DFT results

crystal & space group & functional & mean distance from B to its 2 nearest neighbours [Å] & mean distance from C to its 2 nearest neighbours [Å] \\
\hline
Mn₃FeBC₃ & Pm, no. 6 & r2SCAN & 1.636 & 1.833 \\